First-principles data

Formula  System  Method  Remark  Surface-normal component of the infrared intensity per cell [km/mol]
α-cristobalite SiO2(101) with 4.9 single silanols per nm²  band of the O-H stretch of OH bonded to Y (one mode per cell) at the reacting site before the step Y-O-H* + HfCl4 → Y-O-HfCl3* + HCl (earlier: YCp3 binds at O-H and loses Cp as CpH, then H2O replaces the grafted group's Cp with OH, releasing CpH (twice)), 1.6 nm² cell  DFT-PBEsol  not checked against measurements; one OH had gained or lost an atom beforehand, which the equation doesn't show  86